Calculated properties

Q: What does DFT (PBEsol) give for the point defect Sn_{P} (4-fold site) in beta-WP2 (1/24 substitution)?
A: The substitution energy E_sub is 2.05 eV.

Task: estimate the DFT (PBEsol) result for the point defect Na_{Sr} (8-fold site) in beta-Sr2SiO4 (1/8 substitution).
Answer: substitution energy E_sub 4.76 eV

Q: What does DFT (PBEsol) give for the point defect Bi_{Te} (site 2 of 2) in Ag2ZnSnSTe3 (Cm) (1/12 substitution) (remark: doubtful)?
A: The substitution energy E_sub is 0.86 eV.

Task: estimate the r²SCAN+SOC result for the point defect Ge_{C} (next to 3 Si and 1 Ti) in NbTi2SiC4 (P3m1) (1/16 substitution) (remark: doubtful: it includes the strain energy of another functional's geometry).
Answer: substitution energy E_sub 1.59 eV

Task: estimate the r2SCAN meta-GGA result for the point defect Te_{S} (site 2 of 3) in Cu3AsS4 (Pmn2_1) (1/16 substitution).
Answer: substitution energy E_sub 1.03 eV

Q: What does r2SCAN meta-GGA give for In substituting for Al in YAg8Al4 (C2/m) (1 in 8)?
A: The substitution energy E_sub is 0.50 eV.

Q: What does MS0 give for the point defect In_{Sn} in SnGe5 (Cm) (1/6 substitution) (remark: doubtful: it includes the strain energy of another functional's geometry)?
A: The substitution energy E_sub is 0.29 eV.

Task: estimate the PET-OMat-S (machine-learned potential) result for the point defect Ti_{Sc} (site 1 of 2) in Sc3SiS2 (C2/m) (1/15 substitution).
Answer: substitution energy E_sub 1.30 eV

Task: estimate the DFT (PBEsol) result for the point defect Li_{Ag} (4-fold site) in LaAg2Al2 (Cmme) (1/12 substitution).
Answer: substitution energy E_sub 0.51 eV

Task: estimate the PET-OMAD-S (machine-learned potential) result for the point defect Cd_{Ga} in ZrAuGa2 (P4/mmm) (1/16 substitution).
Answer: substitution energy E_sub 0.71 eV

Task: estimate the HSE06 hybrid DFT result for P substituting for Te in UAsTe (P4/nmm) (1 in 8) (remark: doubtful: it includes the strain energy of another functional's geometry).
Answer: substitution energy E_sub 0.37 eV

Task: estimate the DFT (PBEsol) result for the point defect Nb_{Fe} in FeGa3 (P4_2/mnm) (1/8 substitution).
Answer: substitution energy E_sub 2.07 eV

Task: estimate the r2SCAN meta-GGA result for the point defect Hg_{In} in A15 Nb3In (1/8 substitution).
Answer: substitution energy E_sub 0.55 eV

Q: What does DFT (PBEsol) give for Te substituting for S (site 6 of 7) in Ag4CdGe2S7 (Cc) (1 in 14)?
A: The substitution energy E_sub is 0.61 eV.

Task: estimate the r2SCAN meta-GGA result for the point defect Cl_{O} (site 6 of 7) in K3Na3Nb8P5O35 (R32) (1/35 substitution).
Answer: substitution energy E_sub 3.79 eV

Q: What does HSE06 hybrid DFT give for Mn substituting for Ti (5-fold site) in Ti2Ge (P4/nmm) (1 in 16) (remark: doubtful: the cells may be in different spin or electronic states, so their differences needn't come from the stated change)?
A: The substitution energy E_sub is 0.17 eV.

Q: What does DFT (PBEsol) give for the point defect In_{Ge} (site 6 of 8) in Ge4Si3 (Cm) (1/24 substitution) (remark: doubtful)?
A: The substitution energy E_sub is 0.79 eV.

Q: What does r²SCAN+rVV10 give for the point defect Co_{Pd} (site 2 of 2) in HfFePd6 (P6_3/mmc) (1/24 substitution) (remark: doubtful: it includes the strain energy of another functional's geometry)?
A: The substitution energy E_sub is 0.98 eV.

Task: estimate the PET-OMat-S (machine-learned potential) result for the point defect Au_{Co} in TaCoNiSi3 (R3m) (1/4 substitution).
Answer: substitution energy E_sub 2.48 eV

Q: What does SCAN+rVV10 give for the point defect P_{Te} (site 3 of 3) in Sc5SiTe5 (P-1) (1/15 substitution) (remark: doubtful: it includes the strain energy of another functional's geometry)?
A: The substitution energy E_sub is 0.10 eV.

Q: What does DFT-LDA give for Ir substituting for Co in Be4CoAl (F-43m) (1 in 8) (remark: doubtful: it includes the strain energy of another functional's geometry)?
A: The substitution energy E_sub is -1.14 eV.

Task: estimate the DFT (PBEsol) result for the point defect As_{S} (4-fold site) in YCuS2 (Pnma) (1/16 substitution).
Answer: substitution energy E_sub 2.90 eV

Task: estimate the PET-OMAD-S (machine-learned potential) result for S substituting for Se (site 3 of 4) in HfZr2TaSe8 (P2/m) (1 in 16) (remark: doubtful: it includes the strain energy of another functional's geometry).
Answer: substitution energy E_sub -0.34 eV

Task: estimate the BLYP result for the point defect Br_{Te} (8-fold site) in Tl4PbTe3 (I4/mcm) (1/12 substitution) (remark: doubtful: it includes the strain energy of another functional's geometry).
Answer: substitution energy E_sub -0.45 eV

Q: What does r²SCAN+rVV10 give for the point defect Ru_{Cu} in orthorhombic Cu2GeSe3 (1/10 substitution)?
A: The substitution energy E_sub is 1.83 eV.

Q: What does HSE06 hybrid DFT give for the point defect Cd_{Tl} in Li2Tl (Cmcm) (1/12 substitution)?
A: The substitution energy E_sub is 0.18 eV.

Task: estimate the SevenNet-l3i5 (machine-learned potential) result for the point defect Mg_{Ag} (13-fold site) in Ag4CuIn (P4/mmm) (1/16 substitution).
Answer: substitution energy E_sub -0.75 eV

Q: What does vdW-DF3-opt1 give for the point defect Zn_{Ga} (site 1 of 2) in GaB2P3 (P3m1) (1/8 substitution) (remark: doubtful: it includes the strain energy of another functional's geometry)?
A: The substitution energy E_sub is -0.21 eV.

Task: estimate the OFR2 result for the point defect Co_{Ni} in Ta5Ni4P4 (P-1) (1/8 substitution) (remark: doubtful: it includes the strain energy of another functional's geometry).
Answer: substitution energy E_sub 0.16 eV

Task: estimate the r2SCAN meta-GGA result for the point defect Mn_{Cr} in CrCuAl2 (P4/mmm) (1/8 substitution).
Answer: substitution energy E_sub -0.49 eV

Q: What does AM05 give for the point defect Hg_{In} in BaAuZnIn (R3m) (1/8 substitution) (remark: doubtful: it includes the strain energy of another functional's geometry)?
A: The substitution energy E_sub is -0.04 eV.

Task: estimate the PET-OMat-S (machine-learned potential) result for the point defect Mn_{B} in Mg3BN3 (P4/mmm) (1/8 substitution).
Answer: substitution energy E_sub 3.24 eV